## Ti$_{5}$TaC$_{5}$ (space group #2), neutral O$_\text{i}$, 33-atom cell, from the pure elements
MACE-MPA-0 (machine-learned potential) results
energy of formation: -4.73 eV

## MnPt14Pd (space group P4/mmm), neutral Pt vacancy (site 3 of 5), 32-atom cell
DFT-PBEsol results
electronic density of states near the Fermi level (within about 0.4 eV): 1.334 states/eV per atom
spin polarisation of the electronic states near the Fermi level: 7.94 %
net spin magnetic moment per cell: 7.966 μB
largest atomic spin magnetic moment: 3.760 μB

## TiTa$_{2}$Mo$_{5}$ (space group #139), neutral Ti$_\text{Ta}$, 32-atom cell, from the pure elements
PET-OMAD-S (machine-learned potential) results
energy of formation: 0.16 eV

## LaNiSiN (space group #129), O$_\text{N}$, 1 in 8
DFT-HSE06 results
electronic density of states near the Fermi level (within about 0.4 eV): 0.344 states/eV per atom

## Ta4AuC2As (space group P-6m2), Sb substituting for As, 1 in 4
MS0 results
remark: doubtful: it includes the strain energy of another functional's geometry
substitution energy E$_{sub}$: 1.55 eV

## WGeAs (space group #12), neutral Ge$_\text{i}$, 36-atom cell, from the pure elements
DFT-HSE06 results
remark: doubtful: it includes the strain energy of another functional's geometry
energy of formation: 4.18 eV

## Hf2VPd2Ni2As4 (space group Pm), In substituting for Pd (10-fold site), 1 in 6
DFT-r2SCAN results
electronic density of states near the Fermi level (within about 0.4 eV): 0.396 states/eV per atom
spin polarisation of the electronic states near the Fermi level: 30.20 %
net spin magnetic moment per cell: 5.363 μB
largest atomic spin magnetic moment: 1.922 μB

## Al3BAs4 (space group Cm)
DFT-HSE06 results
calculated electronic band gap: 1.54 eV

## Cd6SSe2Te3 (space group C222)
DFT-r2SCAN results
unit-cell edge length a: 6.317 Å
length of lattice vector b: 18.93 Å
unit-cell parameter c: 6.281 Å

## WSn3S5Se3 (space group Cm), Bi substituting for S (site 1 of 3), 1 in 10
DFT-r2SCAN results
unit-cell edge length a: 13.21 Å
length of lattice vector b: 7.765 Å
unit-cell parameter c: 7.757 Å
avg. dopant–NN distance (3 neighbors): 2.791 Å
change in average atomic volume: 9.457 %

## BaPdInSn$_{2}$ (space group #107)
DFT-r2SCAN results
unit-cell edge length a: 4.901 Å
unit-cell parameter c: 11.35 Å
crystallographic density D$_{x}$: 7.261 g cm⁻³
avg. NN distance r$_{NN}$: 2.875 Å
smallest interatomic separation: 2.682 Å

## TiMo$_{2}$Si$_{2}$C$_{5}$ (space group #160), In$_\text{Ti}$, 1 in 4
DFT-r2SCAN results
substitution energy E$_{sub}$: 3.16 eV